Calculated properties

With r2SCAN meta-GGA, we obtain for an N dangling bond (backed by two Si) near the interface of Si3N4 on GaN(1-100) (3.4 Å from interface 2 on the amorphous Si3N4 side) (remark: one site in one model; the glass itself may hold the carrier; the same calculation in HSE06 missed its lab check) a thermodynamic charge-state transition energy (0/-1) from the valence band top of GaN of 1.75 eV.

With HSE06 hybrid DFT, we obtain for an O vacancy with added H near the interface of SiO2 on the polar faces of GaN (a-SiO2/GaN(000-1) N-face, interface 2, 1.4 Å into the a-SiO2) (remark: one site in one model; a metastable level; the passivant doesn't stay bonded at the defect; a nearby site is lower; a lower state of another sort isn't counted; includes a wider rearrangement of the stack; this method missed its lab check) a thermodynamic charge-state transition energy (+3/+2) from the valence band top of GaN of 2.65 eV.

With r2SCAN meta-GGA, we obtain for a (V_N + 2H) defect near the interface of Al2SiO5 with the GaN(0001) substrate (at a depth of 1.5 Å in GaN, measured from interface 1 between its Ga face (0001) and Al2SiO5) (remark: one site in one model; a metastable level in HSE06; the passivant doesn't stay bonded at the defect; the defect moves or rebonds away from this site; includes a wider rearrangement of the stack; the same calculation in HSE06 missed its lab check) a thermodynamic charge-state transition energy (+4/+3) from the valence band top of GaN of 0.54 eV.